{"formula": "orthorhombic Li2Se", "sg": "Immm, #71", "case": "Zn_Li, under +0.5% of biaxial strain in the (110) plane, 12.5% Zn", "xc": "DFT (PBE)", "remark": "doubtful: the moment doesn't fit the electron count, so bands are partly filled on this k-mesh", "net spin moment of the cell [μB]": 0.750, "largest spin moment on one atom [μB]": 0.194}
{"formula": "trigonal Ga2AlP3", "sg": "P3m1, #156", "case": "Cu_i⁰, 24-atom cell", "xc": "SCAN", "remark": "doubtful: the moment doesn't fit the electron count, so bands are partly filled on this k-mesh", "net spin moment of the cell [μB]": 0.772, "largest spin moment on one atom [μB]": 0.092}
{"formula": "monoclinic AlAsN2O", "sg": "Cc, #9", "case": "Hg_Al, 1 in 6", "xc": "PBE+D3(BJ)", "net spin moment of the cell [μB]": 1, "largest spin moment on one atom [μB]": 0.402}
{"formula": "rhombohedral CuCrS2", "sg": "R3m, #160", "case": "H_i⁰, 28-atom cell", "xc": "r2SCAN meta-GGA", "net spin moment of the cell [μB]": 22, "largest spin moment on one atom [μB]": 2.789}
{"formula": "GaN", "case": "Zn_Ga, 5.56% Zn", "xc": "DFT (PBE)", "remark": "doubtful", "net spin moment of the cell [μB]": 0.315, "largest spin moment on one atom [μB]": 0.034}
{"formula": "HfTiS3Se", "sg": "P3m1", "case": "neutral S vacancy (site 2 of 3), 24-atom cell", "xc": "optB86b-vdW", "remark": "doubtful: the moment doesn't fit the electron count, so bands are partly filled on this k-mesh", "net spin moment of the cell [μB]": 1.042, "largest spin moment on one atom [μB]": 0.164}
{"formula": "monoclinic AlB5N6", "sg": "Cm, #8", "case": "Se_N (site 2 of 6), 1 in 18", "xc": "r2SCAN+rVV10", "net spin moment of the cell [μB]": 1, "largest spin moment on one atom [μB]": 0.162}
{"formula": "cubic BAs", "case": "Sn_As, 1 in 27", "xc": "optB88-vdW", "remark": "doubtful", "net spin moment of the cell [μB]": 0.001, "largest spin moment on one atom [μB]": 0.000}
{"formula": "trigonal Ga2AlAs2Sb", "sg": "P3m1, #156", "case": "Mg_Ga (next to 1 As and 3 Sb), 1 in 8", "xc": "DFT (PBEsol)", "remark": "doubtful", "net spin moment of the cell [μB]": 0.115, "largest spin moment on one atom [μB]": 0.031}
{"formula": "alpha-cristobalite SiO2", "sg": "P41212", "case": "B substituting for Si, 25% B", "xc": "DFT (PBEsol)", "net spin moment of the cell [μB]": 1, "largest spin moment on one atom [μB]": 0.192}
{"formula": "rhombohedral ordered In0.5Al1.5O3", "sg": "R3, #146", "case": "N_O (4-fold site), 16.7% N", "xc": "DFT (PBE)", "net spin moment of the cell [μB]": 1, "largest spin moment on one atom [μB]": 0.512}
{"formula": "orthorhombic MgCeLuGe2", "sg": "Cmmm, #65", "case": "Si_Ge (next to 4 Ce, 1 Ge, 2 Lu and 2 Mg), 12.5% Si", "xc": "DFT (PBEsol)", "net spin moment of the cell [μB]": 1.834, "largest spin moment on one atom [μB]": 0.433}
{"formula": "Ba2ZrTiO6", "sg": "P4mm", "case": "N substituting for O (next to 1 Ti and 1 Zr), 16.7% N", "xc": "DFT (PBE)", "net spin moment of the cell [μB]": 1}
{"formula": "monoclinic ordered In0.75Ga0.25P", "sg": "Cm, #8", "case": "V_In⁰ (site 1 of 3), 32-atom cell", "xc": "r2SCAN meta-GGA", "remark": "doubtful: the moment doesn't fit the electron count, so bands are partly filled on this k-mesh", "net spin moment of the cell [μB]": 1.518, "largest spin moment on one atom [μB]": 0.241}
{"formula": "trigonal TiSnS4", "sg": "P-3m1, #164", "case": "Bi_S (next to 3 Ti), under -1.2% of biaxial strain in the (0001) plane, 1 in 16", "xc": "PBE+D3(BJ)", "remark": "doubtful", "net spin moment of the cell [μB]": 0.143, "largest spin moment on one atom [μB]": 0.031}
{"formula": "rhombohedral GaAl5N6", "sg": "R3, #146", "case": "C_N (site 4 of 4), 4.17% C", "xc": "mBJ", "net spin moment of the cell [μB]": 1, "largest spin moment on one atom [μB]": 0.340}
{"formula": "trigonal LiCaP", "sg": "P31m, #157", "case": "Mg_Li, 1 in 9", "xc": "AM05", "remark": "doubtful", "net spin moment of the cell [μB]": 0.393, "largest spin moment on one atom [μB]": 0.026}
{"formula": "monoclinic Na2ScCPO7", "sg": "P21/m, #11", "case": "Ge_P, 1 in 4", "xc": "DFT-LDA", "net spin moment of the cell [μB]": 1, "largest spin moment on one atom [μB]": 0.097}
{"formula": "beta-MgCl2", "sg": "P-3m1, #164", "case": "V_Mg⁰, 27-atom cell", "xc": "vdW-DF-cx", "net spin moment of the cell [μB]": 1.931, "largest spin moment on one atom [μB]": 0.292}
{"formula": "SnGeS3Se", "sg": "P1", "case": "Br substituting for S (site 1 of 3), 1 in 18", "xc": "DFT-LDA", "net spin moment of the cell [μB]": 1, "largest spin moment on one atom [μB]": 0.363}
{"formula": "cubic perovskite CsCdF3", "sg": "Pm-3m, #221", "case": "O_F, 16.7% O", "xc": "SCAN", "net spin moment of the cell [μB]": 1, "largest spin moment on one atom [μB]": 0.791}
{"formula": "AlAs", "case": "Te_As, 1 in 16", "xc": "DFT-LDA", "remark": "doubtful", "net spin moment of the cell [μB]": 0.078, "largest spin moment on one atom [μB]": 0.004}
{"formula": "monoclinic TaNbO5", "sg": "Pm, #6", "case": "N_O (next to 2 Ta), 1 in 20", "xc": "r2SCAN meta-GGA", "net spin moment of the cell [μB]": 1, "largest spin moment on one atom [μB]": 0.558}
{"formula": "rhombohedral KZn2BO3Cl2", "sg": "R32, #155", "case": "Se_Cl, 1 in 8", "xc": "DFT (PBE)", "net spin moment of the cell [μB]": 1, "largest spin moment on one atom [μB]": 0.827}